rhombohedral lithium metatantalate, Cu hopping between interstitial positions, 2+ charge state, unpaired electrons: 1; RPA+ on HSE06's orbitals (remark: this method missed its lab check); migration barrier (within the (0 0 1) plane) 1.24 eV
AlF3 (space group Cmcm), Si on Al's site, site 8d at 0.25 0.25 0; r²SCAN with HSE06 band edges; transition level above valence band (+1/-1) 8.60 eV; transition level below conduction band (+1/-1) 1.65 eV
15R-SiC (space group R3m), B on C's site, site 3a at 0 0 0.05; HSE06 hybrid DFT; transition level above valence band (0/-1) 0.69 eV; transition level below conduction band (0/-1) 2.16 eV [measured: SiC (15R, R3m): defect level above the valence band = 0.73 eV (for B, acceptor, optical ionisation), defect level above the valence band = 0.39 eV (for B, acceptor, shallow level)]
Zr3TiO8 (space group I-42m), (001) surface, ending in 2 O over 2 Zr, from the bulk band edges; r2SCAN meta-GGA; electron affinity 4.08 eV
wurtzite aluminium nitride (space group P6₃mc, #186), Zr replacing Al; r2SCAN meta-GGA; transition level above valence band (+1/0) 4.07 eV; transition level above valence band (0/-1) 4.66 eV
tribarium silicate (Ba₃SiO₅) (space group I4/mcm, #140), Si vacancy; r²SCAN with HSE06 band edges (remark: further charges may be stable); unpaired electrons (charge +2) 0.00; unpaired electrons (charge +1) 1; unpaired electrons (charge 0) 0.00; unpaired electrons (charge -3) 1; unpaired electrons (charge -4) 0.00
SrS2 (space group I4/mcm), (112) surface, ending in half a plane of Sr2S2 over S, from the bulk band edges; HSE06 hybrid DFT; electron affinity 1.86 eV
ordered Hg₀.₅Zn₀.₅S (space group Cm, #8), interstitial Hg; r²SCAN with HSE06 band edges (remark: further charges may be stable); transition level above valence band (+2/+1) 1.49 eV; transition level below conduction band (+2/+1) 0.03 eV; transition level above valence band (+1/0) 1.51 eV; transition level below conduction band (+1/0) 0.01 eV
distrontium divanadate (Sr₂V₂O₇) (space group C2/m, #12), Ni replacing vanadium; HSE06 hybrid DFT; transition level above valence band (+2/+1) 0.83 eV; transition level below conduction band (+2/+1) 4.06 eV; transition level above valence band (+1/0) 1.44 eV; transition level below conduction band (+1/0) 3.45 eV; transition level above valence band (0/-1) 2.00 eV; transition level below conduction band (0/-1) 2.90 eV
β-trisilicon tetranitride, Mn hopping between interstitial positions, 2+ charge state, unpaired electrons: 5; r2SCAN meta-GGA; migration barrier (along [0 0 1]) 0.02 eV
Li3TaO4 (space group P2/c), (001) surface, ending in Li3TaO4 over Li3TaO4, from the bulk band edges; r2SCAN meta-GGA; ionization potential 7.03 eV
K2(H6TeO6)(SeO4) (space group C2/c), (10-1) surface, ending in K over H; r2SCAN meta-GGA; filled surface states above valence top 0.15 eV; tensile surface stress averaged over directions 0.0 N/m
Ba2Mg2P3 (space group C2/m), (10-1) surface, ending in Mg over BaP, from the bulk band edges; r²SCAN+rVV10; ionization potential 2.98 eV
Cu3VAsO8 (space group P-1), random alloy; HSE06 hybrid DFT; calculated band gap 3.41 eV
(101̄0) TbPtIn surface (space group P6̄2m, #189), Tb termination above Pt; r2SCAN meta-GGA; work function 3.51 eV
C2H4CuN8O2 (space group P-1), (10-1) surface, ending in H over N, from the bulk band edges; HSE06 hybrid DFT; ionization potential 8.05 eV